Relaxed structures from a DFT study of these cases:
- P on Si's site with added H near the interface of SiO2 on the polar faces of 4H-SiC
- P on Si's site near the interface of SiO2 on the polar faces of 4H-SiC

They can include metastable forms and reference structures, such as a clean host or a free molecule. Learned potentials proposed many of the starting structures, and made any amorphous part.

A periodic cell (C91H8O63PSi119, charge -1), relaxed in r2SCAN:
282
Lattice="11.0972 0 0 -0.4268 11.089 0 -0.8096 0.6209 25.9901" pbc="T T T"
C 4.057 4.622 0.495
C 4.931 1.616 0.623
C 3.17 7.619 0.637
C 7.949 1.037 0.725
C 1.874 2.372 0.746
C 0.962 5.292 0.718
C 6.15 6.854 0.7
C 8.265 9.022 0.693
C 2.308 10.551 0.746
C 10.84 0.104 0.758
C 9.998 3.045 0.776
C 7.021 3.882 0.776
C 9.173 6.059 0.808
C 0.173 8.281 0.796
C 5.295 9.805 0.771
Si 3.619 2.883 1.211
Si 2.746 5.842 1.157
Si 6.582 2.165 1.34
Si 5.727 5.121 1.29
Si 7.844 7.316 1.344
Si 4.871 8.076 1.332
Si 1.886 8.81 1.335
Si 7.022 10.315 1.257
Si 4.024 11.033 1.347
Si 1.448 0.651 1.368
Si 0.592 3.57 1.372
Si 8.725 4.31 1.384
Si -0.236 6.576 1.426
Si 9.97 9.492 1.368
Si 9.621 1.358 1.483
C 3.602 2.886 3.147
C 2.731 5.832 3.117
C 6.574 2.142 3.228
C 5.709 5.102 3.19
C 7.858 7.311 3.228
C 4.861 8.064 3.214
C 1.885 8.797 3.225
C 7.015 10.304 3.182
C 4.016 11.026 3.229
C 1.449 0.659 3.25
C 9.581 1.379 3.32
C 0.599 3.598 3.253
C 8.716 4.347 3.257
C -0.24 6.562 3.281
C 9.98 9.512 3.251
Si 3.164 1.168 3.846
Si 5.287 3.376 3.833
Si 2.32 4.113 3.81
Si 7.418 5.585 3.849
Si 4.427 6.331 3.817
Si 1.477 7.062 3.844
Si 6.573 8.563 3.83
Si 6.15 0.419 3.852
Si 0.189 1.886 3.913
Si 8.277 2.623 3.883
Si 10.425 4.834 3.886
Si 9.563 7.795 3.882
Si 3.585 9.298 3.857
Si 0.597 10.018 3.873
Si 8.706 10.742 3.89
C 6.141 0.406 5.745
C 5.283 3.369 5.734
C 2.313 4.114 5.725
C 7.414 5.585 5.74
C 4.423 6.332 5.72
C 1.464 7.064 5.74
C 6.562 8.556 5.729
C 3.154 1.163 5.751
C 0.172 1.888 5.789
C 8.269 2.621 5.764
C 10.416 4.841 5.766
C 9.558 7.798 5.765
C 3.576 9.295 5.751
C 0.592 10.022 5.768
C 8.696 10.746 5.772
Si 1.45 0.659 6.404
Si 9.55 1.386 6.387
Si 6.555 2.127 6.373
Si 3.581 2.882 6.382
Si 0.61 3.619 6.383
Si 8.699 4.351 6.371
Si 5.698 5.099 6.353
Si 2.73 5.832 6.377
Si -0.245 6.57 6.373
Si 7.837 7.318 6.359
Si 4.853 8.057 6.363
Si 1.875 8.79 6.386
Si 9.981 9.523 6.399
Si 6.986 10.268 6.39
Si 4.005 11.017 6.384
C 8.696 4.348 8.247
C 5.687 5.1 8.233
C -0.25 6.576 8.249
C 7.827 7.324 8.232
C 1.439 0.662 8.295
C 9.543 1.382 8.259
C 6.545 2.118 8.253
C 3.574 2.876 8.281
C 0.605 3.621 8.264
C 2.716 5.83 8.273
C 4.845 8.055 8.253
C 1.863 8.791 8.274
C 9.974 9.528 8.282
C 6.979 10.272 8.278
C 3.995 11.013 8.278
Si 6.956 3.85 8.834
Si 9.126 6.105 8.832
Si 7.838 0.91 8.917
Si 4.844 1.644 8.937
Si 1.87 2.393 8.933
Si 10.001 3.095 8.864
Si 3.991 4.6 8.916
Si 1.009 5.34 8.925
Si 6.124 6.821 8.874
Si 3.14 7.556 8.907
Si 0.155 8.294 8.915
Si 8.259 9.039 8.905
Si 5.27 9.777 8.912
Si 2.293 10.514 8.92
Si 10.393 11.255 8.923
C 10.004 3.08 10.728
C 6.942 3.841 10.681
C 9.115 6.112 10.678
C 7.835 0.913 10.821
C 1.86 2.401 10.839
C 3.986 4.603 10.82
C 0.994 5.339 10.841
C 6.115 6.818 10.757
C 3.13 7.556 10.798
C 0.14 8.291 10.811
C 8.251 9.038 10.796
C 5.263 9.776 10.807
C 2.283 10.515 10.807
C -0.716 11.259 10.82
C 4.835 1.643 10.862
Si 8.686 4.348 11.114
Si 1.426 0.664 11.426
Si 6.564 2.155 11.446
Si 5.724 5.086 11.379
Si -0.321 6.562 11.438
Si 7.821 7.295 11.379
Si 4.843 8.046 11.422
Si 1.849 8.789 11.431
Si 9.957 9.53 11.44
Si 6.971 10.266 11.439
Si 9.535 1.407 11.483
Si 3.555 2.893 11.506
Si 0.554 3.613 11.482
Si 2.712 5.84 11.463
Si 3.983 10.988 11.48
C 8.689 4.339 12.838
C 5.762 5.069 13.249
C 1.429 0.663 13.279
C 7.803 7.285 13.254
C 4.86 8.037 13.307
C 1.832 8.787 13.305
C 9.953 9.543 13.324
C 6.956 10.243 13.312
C 6.577 2.167 13.363
C 0.512 3.617 13.44
C 2.727 5.859 13.37
C -0.374 6.549 13.357
C 3.983 10.969 13.4
C 9.521 1.424 13.478
C 3.537 2.911 13.464
Si 7.57 5.439 13.803
Si 8.3 2.874 13.9
Si 10.134 4.793 13.885
Si 4.513 6.294 13.915
Si 1.359 7.073 13.933
Si 9.465 7.825 13.937
Si 0.569 10.031 13.914
Si 6.127 0.425 13.977
Si 3.124 1.132 13.967
Si 0.178 1.854 14.024
Si 5.307 3.403 13.953
P 6.545 8.506 13.994
Si 3.527 9.2 14.03
Si 8.649 10.729 14.019
Si 2.206 4.19 14.066
C 8.644 4.408 15.162
H 1.23 7.152 15.385
O 4.802 6.16 15.533
O 9.231 7.925 15.543
O 6.054 0.528 15.583
O 2.942 1.006 15.594
O 5.508 3.63 15.571
O 3.36 8.924 15.637
O 0.643 10.197 15.556
O 8.598 10.463 15.64
O 0.421 1.639 15.677
O 1.994 4.482 15.684
H 8.611 4.451 16.247
Si 1.529 0.522 16.251
Si 5.213 4.918 16.515
Si 8.439 9.038 16.476
O 6.944 8.668 16.874
Si 6.264 0.913 17.139
H 10.419 1.722 17.074
Si 2.44 5.145 17.114
O 2.52 6.754 17.095
Si 3.216 8.24 17.137
O 7.488 1.977 17.273
O 3.916 4.564 17.408
O 6.327 5.259 17.627
O 4.922 1.665 17.688
O 4.683 8.17 17.742
O 1.268 11.488 17.84
O 10.029 1.498 17.931
O 9.264 9.016 17.882
O 2.173 9.095 18.042
O 6.167 10.687 17.955
O 1.552 4.585 18.347
Si 5.98 9.056 18.315
Si 8.66 2.206 18.365
O 8.877 3.815 18.51
O 9.133 6.493 18.718
Si 1.622 10.318 18.949
Si 8.669 8.03 19.042
Si 4.631 2.269 19.166
Si 5.959 5.099 19.243
O 3.055 2.608 19.349
O 7.085 8.214 19.256
O 5.496 3.576 19.501
Si 8.812 5.109 19.484
Si 1.939 3.713 19.673
H 4.953 6.061 19.681
O 5.089 9.523 19.74
O 8.217 1.523 19.769
O 0.26 10.07 19.776
O 7.324 5.261 20.096
O 2.724 10.661 20.084
O 5.138 1.157 20.208
O 0.584 3.004 20.211
O 9.383 8.455 20.426
Si 4.323 10.684 20.475
O 9.849 4.865 20.699
O 2.463 4.693 20.888
Si -0.838 9.712 20.896
Si 8.732 1.165 21.251
Si -0.461 3.594 21.311
O 9.298 10.966 21.272
O 9.609 2.443 21.75
O 1.067 6.725 21.787
O 4.699 10.587 22.075
O 7.433 0.951 22.218
Si 1.673 5.269 22.182
O -0.094 9.13 22.228
O 0.457 4.218 22.521
Si 0.224 7.665 22.8
Si 5.671 11.494 22.991
O 9.975 6.833 23.217
O 2.563 5.509 23.515
O 5.188 1.506 23.747
O 8.822 4.468 24.091
O 1.158 7.854 24.121
O 4.157 3.685 24.224
O 9.743 2.033 24.328
O 5.099 5.984 24.319
O 3.943 8.182 24.279
O 6.68 8.243 24.284
O 2.372 10.1 24.328
O 8.72 10.363 24.337
O 6.176 10.665 24.286
O -0.006 11.262 24.329
O 2.621 1.58 24.359
Si 9.586 5.885 24.459
Si 3.703 5.158 24.602
Si 4.096 2.173 24.708
Si 5.326 7.509 24.82
Si 2.449 8.552 24.781
Si 7.314 9.673 24.823
Si 1.496 11.316 24.89
Si 9.624 11.627 24.882
Si 8.774 3.129 25.035
O 7.409 2.16 25.316
O -0.108 5.638 25.284
O 8.544 6.763 25.352
H 0.977 3.003 25.641
H 6.242 4.491 25.672
H -0.659 8.855 25.69
H 4.458 10.434 25.668

A periodic cell (C91H8O63PSi119, charge +1), relaxed in r2SCAN:
282
Lattice="11.0972 0 0 -0.4268 11.089 0 -0.8096 0.6209 25.9901" pbc="T T T"
C 4.066 4.629 0.496
C 4.937 1.629 0.639
C 3.176 7.619 0.616
C 7.966 1.035 0.726
C 1.891 2.376 0.75
C 0.977 5.295 0.717
C 6.164 6.857 0.69
C 8.282 9.021 0.693
C 2.323 10.554 0.747
C 10.856 0.106 0.752
C 10.019 3.045 0.774
C 7.039 3.884 0.767
C 9.189 6.06 0.804
C 0.189 8.283 0.792
C 5.308 9.81 0.774
Si 3.631 2.893 1.222
Si 2.759 5.847 1.157
Si 6.601 2.169 1.335
Si 5.744 5.124 1.281
Si 7.859 7.315 1.339
Si 4.883 8.079 1.319
Si 1.901 8.812 1.329
Si 7.039 10.315 1.257
Si 4.038 11.037 1.349
Si 1.464 0.655 1.366
Si 0.611 3.573 1.37
Si 8.743 4.311 1.377
Si -0.219 6.579 1.423
Si 9.989 9.493 1.364
Si 9.639 1.358 1.482
C 2.756 5.838 3.117
C 6.6 2.146 3.227
C 3.626 2.893 3.155
C 5.735 5.106 3.187
C 7.882 7.313 3.226
C 4.884 8.066 3.208
C 1.911 8.799 3.222
C 10.006 9.515 3.25
C 7.04 10.306 3.182
C 4.04 11.03 3.232
C 1.474 0.663 3.251
C 9.608 1.383 3.321
C 0.625 3.604 3.254
C 8.742 4.35 3.254
C -0.215 6.566 3.28
Si 6.177 0.423 3.847
Si 3.19 1.173 3.843
Si 5.316 3.381 3.83
Si 2.346 4.12 3.809
Si 7.444 5.588 3.842
Si 4.454 6.335 3.81
Si 1.503 7.066 3.839
Si 6.598 8.565 3.822
Si 0.216 1.89 3.908
Si 8.305 2.627 3.878
Si 10.451 4.838 3.88
Si 9.588 7.798 3.875
Si 3.612 9.301 3.851
Si 0.626 10.021 3.867
Si 8.733 10.745 3.885
C 6.176 0.413 5.746
C 5.319 3.375 5.737
C 2.349 4.121 5.729
C 7.449 5.59 5.74
C 4.46 6.337 5.722
C 1.5 7.069 5.742
C 6.597 8.56 5.729
C 3.19 1.169 5.753
C 0.207 1.893 5.789
C 8.304 2.627 5.765
C 10.449 4.845 5.765
C 9.592 7.803 5.764
C 3.614 9.299 5.752
C 0.629 10.025 5.768
C 8.732 10.751 5.772
Si 5.736 5.105 6.349
Si 7.872 7.322 6.349
Si 1.489 0.665 6.393
Si 9.586 1.391 6.377
Si 6.592 2.133 6.367
Si 3.619 2.888 6.376
Si 0.646 3.624 6.373
Si 8.734 4.357 6.364
Si 2.769 5.839 6.372
Si -0.209 6.574 6.362
Si 4.891 8.062 6.356
Si 1.915 8.793 6.378
Si 10.019 9.528 6.386
Si 7.022 10.274 6.38
Si 4.043 11.022 6.377
C 5.734 5.106 8.241
C -0.205 6.58 8.248
C 7.87 7.329 8.234
C 1.487 0.669 8.29
C 9.584 1.39 8.258
C 6.589 2.124 8.259
C 3.62 2.884 8.283
C 0.65 3.627 8.259
C 8.738 4.356 8.251
C 2.767 5.84 8.28
C 4.894 8.061 8.26
C 1.916 8.795 8.278
C 10.021 9.534 8.278
C 7.022 10.277 8.281
C 4.041 11.019 8.282
Si 10.046 3.106 8.849
Si 7 3.854 8.834
Si 9.17 6.112 8.822
Si 7.881 0.915 8.907
Si 4.889 1.65 8.931
Si 1.917 2.4 8.919
Si 4.04 4.606 8.912
Si 1.06 5.345 8.907
Si 6.171 6.826 8.871
Si 3.197 7.564 8.908
Si 0.207 8.299 8.895
Si 8.307 9.045 8.885
Si 5.314 9.783 8.903
Si 2.339 10.522 8.909
Si -0.656 11.265 8.901
C 10.054 3.097 10.719
C 6.991 3.843 10.694
C 9.167 6.12 10.683
C 7.884 0.916 10.835
C 1.913 2.41 10.833
C 4.044 4.608 10.829
C 1.059 5.345 10.827
C 6.173 6.824 10.779
C 3.206 7.568 10.831
C 0.205 8.296 10.796
C 8.308 9.045 10.79
C 5.316 9.783 10.819
C 2.335 10.524 10.805
C -0.66 11.275 10.802
C 4.886 1.648 10.87
Si 8.735 4.354 11.11
Si 1.481 0.677 11.41
Si 5.776 5.085 11.389
Si -0.249 6.563 11.398
Si 7.884 7.304 11.355
Si 4.918 8.059 11.434
Si 1.909 8.802 11.421
Si 10.028 9.545 11.392
Si 7.027 10.269 11.408
Si 9.595 1.425 11.451
Si 6.609 2.158 11.453
Si 3.606 2.9 11.501
Si 0.61 3.622 11.459
Si 2.773 5.843 11.46
Si 4.026 10.999 11.475
C 8.737 4.352 12.839
C 1.484 0.679 13.271
C 5.821 5.072 13.277
C -0.291 6.539 13.307
C 7.871 7.313 13.287
C 1.902 8.796 13.302
C 10.032 9.56 13.274
C 7.02 10.22 13.33
C 9.582 1.449 13.441
C 6.628 2.159 13.398
C 0.567 3.63 13.419
C 2.797 5.872 13.375
C 4.99 8.066 13.429
C 4.026 10.979 13.406
C 3.588 2.921 13.471
Si 7.625 5.428 13.824
Si 8.357 2.881 13.898
Si 10.198 4.796 13.868
Si 4.573 6.283 13.948
Si 1.426 7.079 13.913
Si 9.609 7.829 13.853
P 6.678 8.529 13.911
Si 0.639 10.051 13.897
Si 8.751 10.773 13.937
Si 6.158 0.42 13.986
Si 3.165 1.15 13.973
Si 0.234 1.874 14.005
Si 5.35 3.401 13.98
Si 2.253 4.197 14.059
Si 3.569 9.232 14.059
C 8.718 4.414 15.169
H 1.252 7.158 15.358
O 9.492 7.931 15.483
O 6.938 8.558 15.49
O 0.671 10.212 15.543
O 6.069 0.386 15.597
O 2.965 1.018 15.602
O 5.518 3.622 15.609
O 4.817 6.165 15.571
O 8.695 10.505 15.568
O 0.438 1.66 15.663
O 1.99 4.482 15.67
O 3.345 8.931 15.664
Si 8.461 9 16.129
Si 1.538 0.545 16.24
H 8.694 4.452 16.255
Si 5.192 4.907 16.546
H 10.414 1.778 17.127
Si 2.393 5.126 17.115
O 2.435 6.744 17.096
Si 3.08 8.235 17.132
Si 6.221 0.71 17.167
O 7.445 1.751 17.314
O 3.877 4.565 17.414
O 6.278 5.282 17.672
O 8.647 8.919 17.69
O 4.879 1.411 17.754
O 4.545 8.149 17.795
O 1.227 11.505 17.836
O 6.082 10.358 17.87
O 10.005 1.501 17.958
O 2.1 9.111 18.071
O 1.494 4.571 18.336
Si 8.597 2.132 18.391
O 8.716 3.755 18.505
O 8.929 6.461 18.695
Si 5.559 9.04 18.671
Si 8.354 7.954 18.962
Si 1.473 10.324 18.953
Si 4.553 2.191 19.148
O 6.746 8.031 19.102
O 2.994 2.593 19.266
Si 5.887 5.014 19.271
O 5.502 3.453 19.386
Si 8.703 5.051 19.485
O 0.047 10.005 19.627
Si 1.883 3.688 19.661
O 8.142 1.433 19.776
H 4.828 5.896 19.75
O 4.811 9.543 19.989
O 7.233 5.199 20.149
O 0.532 2.973 20.197
O 2.482 10.669 20.19
O 4.958 1.15 20.304
O 9.044 8.581 20.26
O 9.815 4.851 20.628
Si 4.036 10.759 20.696
Si 10.087 9.684 20.811
O 2.438 4.637 20.878
Si 8.66 1.154 21.28
Si -0.511 3.585 21.295
O 9.247 10.975 21.301
O 9.516 2.465 21.718
O 1.055 6.689 21.743
O -0.226 9.017 22.058
O 7.345 0.918 22.21
Si 1.654 5.241 22.174
O 4.514 10.655 22.237
O 0.413 4.208 22.493
Si 0.2 7.631 22.748
Si 5.621 11.514 23.075
O 9.97 6.791 23.192
O 2.534 5.509 23.505
O 5.223 1.567 23.831
O 1.149 7.914 24.036
O 8.838 4.457 24.09
O 4.111 3.696 24.215
O 9.772 2.028 24.307
O 5.087 5.984 24.303
O 3.943 8.177 24.259
O 6.686 8.24 24.269
O 2.394 10.112 24.325
O 8.713 10.372 24.322
O 6.163 10.646 24.311
O 0.004 11.23 24.322
O 2.623 1.581 24.359
Si 9.596 5.874 24.463
Si 3.685 5.173 24.6
Si 4.076 2.202 24.745
Si 5.328 7.508 24.81
Si 2.448 8.556 24.755
Si 7.324 9.663 24.829
Si 1.503 11.314 24.893
Si 9.638 11.621 24.876
Si 8.804 3.118 25.035
O 7.452 2.135 25.317
O -0.087 5.66 25.277
O 8.556 6.762 25.346
H 1 3.009 25.644
H 6.261 4.493 25.663
H -0.641 8.856 25.687
H 4.465 10.441 25.671

A periodic cell (C91H8O63PSi119, charge -1), relaxed in r2SCAN:
282
Lattice="11.0972 0 0 -0.4268 11.089 0 -0.8096 0.6209 25.9901" pbc="T T T"
C 4.053 4.64 0.495
C 4.927 1.638 0.639
C 3.162 7.629 0.618
C 7.953 1.046 0.731
C 0.964 5.305 0.721
C 6.15 6.868 0.692
C 8.27 9.031 0.698
C 2.31 10.565 0.749
C 10.843 0.116 0.755
C 1.878 2.387 0.75
C 10.006 3.055 0.777
C 7.026 3.895 0.77
C 9.176 6.071 0.805
C 0.175 8.293 0.794
C 5.296 9.82 0.775
Si 3.619 2.903 1.227
Si 2.746 5.857 1.166
Si 6.589 2.18 1.345
Si 5.73 5.134 1.288
Si 7.847 7.325 1.347
Si 4.869 8.09 1.327
Si 1.888 8.823 1.336
Si 7.026 10.325 1.266
Si 1.451 0.666 1.373
Si 0.598 3.583 1.379
Si 8.73 4.322 1.385
Si -0.233 6.589 1.429
Si 9.976 9.504 1.373
Si 4.027 11.047 1.356
Si 9.626 1.37 1.49
C 2.742 5.848 3.12
C 6.587 2.158 3.229
C 3.612 2.905 3.154
C 5.721 5.117 3.187
C 7.868 7.323 3.227
C 4.87 8.077 3.209
C 1.897 8.81 3.222
C 7.027 10.318 3.185
C 4.027 11.042 3.232
C 1.46 0.675 3.25
C 9.594 1.395 3.323
C 0.61 3.615 3.256
C 8.728 4.362 3.256
C -0.23 6.577 3.281
C 9.992 9.527 3.252
Si 5.302 3.393 3.839
Si 2.331 4.131 3.821
Si 4.441 6.345 3.821
Si 1.487 7.078 3.849
Si 6.585 8.576 3.833
Si 6.163 0.437 3.858
Si 3.177 1.185 3.85
Si 0.202 1.902 3.919
Si 8.291 2.639 3.891
Si 10.437 4.85 3.893
Si 7.431 5.599 3.854
Si 9.574 7.81 3.886
Si 3.598 9.313 3.86
Si 0.612 10.032 3.874
Si 8.719 10.759 3.897
C 6.161 0.428 5.748
C 3.176 1.18 5.747
C 5.304 3.388 5.736
C 2.331 4.131 5.731
C 7.434 5.602 5.743
C 4.447 6.348 5.722
C 1.481 7.081 5.743
C 6.584 8.571 5.73
C 0.192 1.905 5.79
C 8.29 2.641 5.77
C 10.433 4.857 5.77
C 9.576 7.815 5.763
C 3.599 9.312 5.751
C 0.615 10.037 5.762
C 8.718 10.767 5.775
Si 1.475 0.675 6.399
Si 9.573 1.409 6.4
Si 6.578 2.151 6.385
Si 3.604 2.899 6.384
Si 0.626 3.635 6.395
Si 8.719 4.37 6.387
Si 5.723 5.114 6.367
Si 2.752 5.852 6.381
Si -0.23 6.585 6.381
Si 7.86 7.332 6.368
Si 4.876 8.074 6.365
Si 1.898 8.807 6.39
Si 10.006 9.54 6.396
Si 7.007 10.288 6.39
Si 4.027 11.036 6.388
C 5.721 5.115 8.248
C 7.858 7.338 8.242
C 1.473 0.678 8.276
C 9.571 1.411 8.271
C 6.576 2.146 8.265
C 3.605 2.892 8.272
C 0.627 3.636 8.272
C 8.72 4.371 8.26
C 2.748 5.854 8.268
C -0.231 6.59 8.255
C 4.877 8.074 8.252
C 1.897 8.809 8.277
C 10.009 9.546 8.27
C 7.005 10.292 8.271
C 4.024 11.034 8.28
Si 7.864 0.93 8.918
Si 4.878 1.665 8.945
Si 1.902 2.403 8.925
Si 10.014 3.134 8.903
Si 6.998 3.872 8.877
Si 4.018 4.615 8.913
Si 1.042 5.36 8.917
Si 9.148 6.111 8.868
Si 6.153 6.84 8.882
Si 3.18 7.577 8.913
Si 0.189 8.308 8.91
Si 8.295 9.063 8.889
Si 5.298 9.796 8.908
Si 2.319 10.538 8.926
Si -0.663 11.277 8.91
C 6.988 3.865 10.736
C 9.139 6.123 10.73
C 7.868 0.931 10.816
C 1.906 2.406 10.809
C 10.015 3.134 10.776
C 4.014 4.617 10.799
C 1.041 5.361 10.809
C 6.148 6.843 10.766
C 3.187 7.584 10.818
C 0.188 8.299 10.798
C 8.295 9.069 10.765
C 5.298 9.798 10.806
C 2.312 10.543 10.811
C -0.662 11.28 10.784
C 4.88 1.662 10.868
Si 8.694 4.389 11.308
Si 5.742 5.105 11.398
Si 2.751 5.856 11.449
Si -0.267 6.562 11.43
Si 7.853 7.333 11.371
Si 4.899 8.075 11.432
Si 1.892 8.817 11.429
Si 10.015 9.557 11.394
Si 7.013 10.289 11.398
Si 1.451 0.701 11.472
Si 9.592 1.416 11.453
Si 6.608 2.171 11.481
Si 3.59 2.909 11.496
Si 0.622 3.624 11.454
Si 4.008 11.012 11.479
C 8.661 4.421 13.077
C 5.741 5.099 13.224
C 7.827 7.394 13.233
C 1.431 0.723 13.322
C 9.557 1.387 13.333
C 0.641 3.657 13.312
C 2.769 5.899 13.349
C -0.308 6.537 13.334
C 1.887 8.81 13.298
C 10.025 9.552 13.266
C 6.993 10.249 13.308
C 6.628 2.168 13.415
C 3.59 2.923 13.446
C 4.966 8.088 13.41
C 4.009 10.991 13.395
Si 9.571 7.823 13.837
Si 5.348 3.427 13.947
Si 10.283 4.715 13.924
Si 4.534 6.297 13.913
Si 1.402 7.095 13.905
P 6.661 8.566 13.873
Si 0.626 10.089 13.895
Si 8.744 10.774 13.887
Si 6.139 0.441 13.969
Si 3.121 1.161 13.956
Si 8.44 2.796 13.967
Si 2.265 4.2 13.999
Si 3.553 9.246 14.045
Si 7.467 5.572 14.071
Si 0.007 2.095 14.247
C 9.783 3.384 15.189
H 1.264 7.169 15.355
O 4.728 6.182 15.546
O 9.47 7.951 15.468
O 6.908 8.608 15.462
O 8.686 10.527 15.532
O 3.026 0.983 15.599
O 5.489 3.611 15.583
O 2.036 4.455 15.634
O 0.721 10.151 15.555
O 5.638 11.457 15.586
O 3.355 8.934 15.664
O 0.495 1.573 15.802
Si 8.434 9.022 16.085
Si 1.617 0.478 16.242
H 9.825 3.441 16.268
Si 5.253 4.943 16.477
Si 6.227 0.694 17.143
Si 2.453 5.1 17.066
O 2.445 6.72 17.086
Si 3.099 8.202 17.109
H 10.476 1.607 17.192
O 7.455 1.723 17.313
O 3.944 4.582 17.398
O 6.305 5.299 17.654
O 8.629 8.936 17.657
O 4.893 1.392 17.757
O 4.562 8.126 17.789
O 6.085 10.347 17.866
O 1.332 11.445 17.85
O 10.012 1.425 18.03
O 2.133 9.04 18.111
O 1.548 4.548 18.299
Si 8.609 2.108 18.376
O 8.748 3.731 18.484
O 8.958 6.461 18.667
Si 5.577 9.02 18.652
Si 8.369 7.951 18.912
Si 1.524 10.274 18.962
Si 4.584 2.183 19.139
O 6.765 8.015 19.094
Si 5.899 5.007 19.228
O 3.029 2.586 19.293
O 5.535 3.441 19.381
Si 8.715 5.043 19.433
Si 1.914 3.692 19.633
O 0.087 9.992 19.641
H 4.846 5.876 19.746
O 8.116 1.458 19.785
O 4.855 9.524 19.992
O 7.252 5.192 20.111
O 0.56 2.982 20.179
O 9.063 8.576 20.219
O 2.515 10.621 20.221
O 4.978 1.137 20.305
O 9.821 4.847 20.596
Si 4.074 10.739 20.688
Si 10.091 9.68 20.784
O 2.443 4.655 20.863
Si 8.668 1.161 21.263
Si -0.499 3.588 21.258
O 9.241 10.968 21.277
O 9.549 2.456 21.707
O 1.052 6.701 21.742
O -0.253 9.019 22.062
O 7.368 0.934 22.229
Si 1.653 5.247 22.154
O 4.549 10.646 22.237
O 0.412 4.216 22.471
Si 0.188 7.636 22.743
Si 5.634 11.527 23.072
O 9.962 6.791 23.192
O 2.527 5.51 23.496
O 5.214 1.573 23.821
O 1.135 7.922 24.034
O 8.824 4.465 24.095
O 4.11 3.706 24.221
O 9.754 2.037 24.312
O 5.074 5.998 24.304
O 3.927 8.187 24.263
O 6.668 8.257 24.273
O 2.377 10.121 24.326
O 8.709 10.376 24.33
O 6.164 10.67 24.325
O -0.006 11.249 24.325
O 2.619 1.589 24.36
Si 9.585 5.88 24.465
Si 3.672 5.182 24.599
Si 4.074 2.209 24.745
Si 5.313 7.521 24.816
Si 2.431 8.565 24.759
Si 7.314 9.676 24.838
Si 1.494 11.327 24.898
Si 9.626 11.632 24.882
Si 8.789 3.128 25.041
O 7.434 2.15 25.321
O -0.099 5.67 25.28
O 8.543 6.77 25.345
H 0.985 3.021 25.645
H 6.248 4.502 25.666
H -0.656 8.868 25.689
H 4.455 10.452 25.673
